Simulation summary

Compound & Symmetry & System & Functional & EA [eV] \\
\hline
monoclinic LiInSi$_{2}$O$_{6}$ & C2/c & (001) slab, 5.1 Å film & r2SCAN+D4 & 4.40 \\
AlNbO4 & P2/c & (001) surface, 4.9 Å film & DFT (PBEsol) & 4.33 \\